Simulation summary

CsCl-type RuTi ((110) in-plane biaxial strain of -0.8%) was studied in GGA-PBEsol, where its mean density of states in a window of roughly ±0.2 eV centred on EF equals 0.267 states/eV per atom, its average electron speed at the Fermi level equals 6.723 10⁵ m/s, its ΔE vs. the undeformed cell equals 2.343 meV/atom and its mean biaxial stress (tension positive) equals -3.336 GPa.
Within PW91, TiCrCSi in R3m (at 6 GPa) is found to have a mean density of states in a window of roughly ±0.2 eV centred on EF of 0.934 states/eV per atom and an average electron speed at the Fermi level of 2.329 10⁵ m/s.
Within GGA-PBEsol, tetragonal CaCu₂Si₂ in #139 (external pressure of 6 GPa) is found to have a mean density of states in a window of roughly ±0.2 eV centred on EF of 0.291 states/eV per atom.
Within GGA-PBEsol, delta′-NNb in #194 (+2.4% axial strain along [0001] at fixed cross-section) is found to have a mean density of states in a window of roughly ±0.2 eV centred on EF of 0.198 states/eV per atom, an average electron speed at the Fermi level of 4.298 10⁵ m/s, a ΔE vs. the undeformed cell of 11.61 meV/atom and a uniaxial normal stress (compression negative) of 14.94 GPa.
Within r²SCAN, hexagonal MoN₂Ta in #194 is found to have a mean density of states in a window of roughly ±0.2 eV centred on EF of 0.251 states/eV per atom.
Within GGA-PBEsol, trigonal Al₃NiPt in #156 is found to have a mean density of states in a window of roughly ±0.2 eV centred on EF of 0.211 states/eV per atom, a Drude plasma energy ħω_p averaged over directions of 5.355 eV, a Drude plasma frequency for light polarized in the basal plane of 5.780 eV, a Drude plasma frequency for light polarized along c of 4.383 eV, a ρ0λ averaged over transport directions of 15.69 10⁻¹⁶ Ω m² and a (ρλ)_ab of 13.41 10⁻¹⁶ Ω m².
Within DFT-LDA, trigonal Cu₂PbSe₅Sn in #156 is found to have a mean density of states in a window of roughly ±0.2 eV centred on EF of 0.587 states/eV per atom.
cubic Ag₂Sr in #227 (at the lattice parameters of NaAg₂) was studied in vdW-DF-cx, where its mean density of states in a window of roughly ±0.2 eV centred on EF equals 0.668 states/eV per atom.
Within r²SCAN, rhombohedral AuBO₂ in #166 (remark: doubtful) is found to have a mean density of states in a window of roughly ±0.2 eV centred on EF of 0.266 states/eV per atom.
Within WC, HfZrC2 in P4/mmm is found to have a mean density of states in a window of roughly ±0.2 eV centred on EF of 0.145 states/eV per atom.
orthorhombic C₅Mo₂Ta₃ in #71 (+2% biaxial strain in (100), no Poisson relaxation) was studied in r2SCAN+SOC, where its mean density of states in a window of roughly ±0.2 eV centred on EF equals 0.453 states/eV per atom.
tetragonal CoNi₂Pd₃Si₃ in #119 (external pressure of 6 GPa) was studied in AM05, where its mean density of states in a window of roughly ±0.2 eV centred on EF equals 0.642 states/eV per atom.
Within revTPSS, Pd is found to have a mean density of states in a window of roughly ±0.2 eV centred on EF of 2.087 states/eV per atom and an average electron speed at the Fermi level of 2.995 10⁵ m/s.
trigonal C₂NbSi in #156 ((0001) in-plane biaxial strain of -0.8%) was studied in GGA-PBEsol, where its mean density of states in a window of roughly ±0.2 eV centred on EF equals 0.266 states/eV per atom.
Within GGA-PBE, TaW3 in Fm-3m is found to have a mean density of states in a window of roughly ±0.2 eV centred on EF of 0.396 states/eV per atom and an average electron speed at the Fermi level of 7.556 10⁵ m/s.
InGaNSb in R3m (-0.8% uniaxial strain along [0001]) was studied in r²SCAN, where its mean density of states in a window of roughly ±0.2 eV centred on EF equals 0.182 states/eV per atom.
Within GGA-PBE, tetragonal AsNSb₂ in #115 (at the lattice parameters of In₂NAs) is found to have a mean density of states in a window of roughly ±0.2 eV centred on EF of 0.255 states/eV per atom and an average electron speed at the Fermi level of 4.526 10⁵ m/s.
rock-salt YSb in Fm-3m was studied in DFT-LDA, where its mean density of states in a window of roughly ±0.2 eV centred on EF equals 0.146 states/eV per atom, its Drude plasma energy ħω_p averaged over directions equals 2.821 eV and its ρ0λ averaged over transport directions equals 47.79 10⁻¹⁶ Ω m².
Within AM05, cubic CdCu in #221 is found to have a mean density of states in a window of roughly ±0.2 eV centred on EF of 0.259 states/eV per atom.
Within GGA-PBEsol, MnGeN2 in P3m1 (+2% biaxial strain in the (0001) plane, other dimensions held) (remark: not the ground state) is found to have a mean density of states in a window of roughly ±0.2 eV centred on EF of 0.628 states/eV per atom, an average electron speed at the Fermi level of 2.576 10⁵ m/s, a degree of spin polarisation around EF of -0.43 % and a maximum local spin moment of 2.723 Bohr magnetons. In the lab, unstrained MnGeN2 (Pna21) shows an ordered moment of 3.5 μB (for Mn, 298 K).
tetragonal BCCo₄ in #97 (magnetic ordering: ferromagnetic) was studied in LDA (VWN), where its mean density of states in a window of roughly ±0.2 eV centred on EF equals 1.178 states/eV per atom, its degree of spin polarisation around EF equals -48.74 % and its maximum local spin moment equals 0.830 Bohr magnetons.
Within DFT-LDA, ScBi in Fm-3m (on the lattice of ScSb) is found to have a mean density of states in a window of roughly ±0.2 eV centred on EF of 0.195 states/eV per atom, an average electron speed at the Fermi level of 6.906 10⁵ m/s, a Voigt–Reuss–Hill shear modulus of 40.32 GPa, a Young's modulus (Voigt–Reuss–Hill average) of 105.5 GPa, an elastic constant C11 of 218.5 GPa and an elastic constant C12 of 28.43 GPa.
Within DFT-LDA, 3R β-In₂Se₃ (at the lattice parameters of Sb₂Se₃) (remark: doubtful) is found to have a mean density of states in a window of roughly ±0.2 eV centred on EF of 0.112 states/eV per atom.
CePtSi2 in Cmcm (+0.5% biaxial strain in the (100) plane) was studied in GGA-PBE (remark: doubtful), where its mean density of states in a window of roughly ±0.2 eV centred on EF equals 1.470 states/eV per atom.